Computed values

Compound & Symmetry & Functional & Remark & Result \\
\hline
hcp magnesium & - & r²SCAN & - & density of states within about 0.4 eV of the Fermi level 0.366 states/eV per atom \\
ordered Sc0.5In0.5N & P-4m2 & MACE-MPA-0 (machine-learned potential) & without LO-TO splitting & highest zone-center phonon 571 cm⁻¹ \\